Simulation summary

amorphous In-Zn oxide (In:Zn = 1:1), metal with a share of the trapped electrons at interstitial H (charge -1; with two electrons trapped on metals) by LAK on r2SCAN geometries (remark: such values missed their lab check; a learned potential made the glass; most sites may ionize in a larger cell; most sites include a lasting rearrangement of the glass; most sites are probably less stable than at charge +1) → zinc-67 quadrupolar coupling magnitude C_Q averaged across 13 sites where the atom is zinc 17.0 MHz, smallest absolute ⁶⁷Zn quadrupole coupling constant C_Q among 13 sites occupied by Zn 9.6 MHz, largest absolute ⁶⁷Zn NQCC (C_Q) of 13 sites with Zn in that position 29.4 MHz, ⁶⁷Zn NQCC (C_Q) magnitude scatter (1σ, N = 13 Zn sites) 6.1 MHz
amorphous InZnO_x (In/Zn = 1/2), nearest metal to an H on metal at an O vacancy holding two H (charge +2) by r2SCAN (remark: such values missed their lab check; a learned potential made the glass) → zinc-67 quadrupolar coupling magnitude C_Q averaged across 6 sites where the atom is zinc 19.4 MHz, smallest absolute ⁶⁷Zn quadrupole coupling constant C_Q among 6 sites occupied by Zn 10.2 MHz, largest absolute ⁶⁷Zn NQCC (C_Q) of 6 sites with Zn in that position 30.3 MHz, ⁶⁷Zn NQCC (C_Q) magnitude scatter (1σ, N = 6 Zn sites) 6.9 MHz